Calculated properties

Formula & Method & Stiffness matrix element C44 [GPa] & Isotropic Poisson ratio (VRH) & Polycrystalline longitudinal elastic wave velocity v$_{l}$ [km s⁻¹] & S-wave velocity of the polycrystalline material [km s⁻¹] & Elastic Debye temperature θ$_{D}$ [K] \\
\hline
L10 VPt & MACE-MPA-0 (machine-learned potential) & 143.2 & 0.279 & 5.326 & 2.949 & 403.4 \\